First-principles data

With harmonic transition-state theory on RPBE//rev-vdW-DF2, we obtain for the reaction Al(Cp)* → Al* + (Cp)* on Al-terminated θ-CuAl2(001) (remark: no saddle was found on the path) a log10(kf/s⁻¹) at 200 °C of 2.2, a log10(kf/s⁻¹) at 300 °C of 3.9, a log10(kf/s⁻¹) at 400 °C of 5.2, a log10 of the backward rate constant in site⁻¹ s⁻¹ at 300 °C and unit coverages of 3.4 and a reactive sticking coefficient at 300 °C (log10) of -5.0.
With HSE06 on r2SCAN geometries, we obtain for amorphous InGaZnO4 of low density (4.75 g/cm³) (defect-free) (remark: such values missed their lab check, which had only other elements; a learned potential made the glass) a ¹¹⁵In ⟨abs(C_Q)⟩ (mean over 8 quenched cells) of 236 MHz, an average magnitude of the ¹¹⁵In quadrupole coupling constant C_Q, lowest of 8 melt-quenched structures of 199 MHz, a highest per-sample mean magnitude of the ¹¹⁵In nuclear quadrupole coupling constant C_Q across 8 quenched samples of 281 MHz and a scatter (1σ) of the mean size of the quadrupole coupling C_Q of ¹¹⁵In (over 8 quenched samples) of 24 MHz.
Calculations on the band of the antisymmetric deformation of CH3 bonded to N (mixed with the umbrella of CH3 bonded to N; 8 modes per cell) at the reacting site before the step O-H* + O-Hf(C5H5)(NMe2)2* → (O)2Hf(C5H5)(NMe2)* + HNMe2 (earlier: HfCp(NMe2)3 binds at O-H and loses NMe2 as HNMe2) on a-SiO₂ with 4.1 surface OH sites per nm² (simulation cell of 1.5 nm²) with r2SCAN+rVV10 (remark: not checked against measurements; one small patch, and a learned potential made the glass) yield an IIR per cell (E ⊥ surface) of 17 km/mol.
Calculations on the point defect Mo_Hf in monoclinic HfO₂ (total magnetic moment 1 μB for q = +1 and 2 μB for q = 0) with r2SCAN meta-GGA yield a configuration coordinate displacement ΔQ for the +1/0 transition of 1.80 amu^½ Å and a max. atomic displacement, +1/0 of 0.10 Å.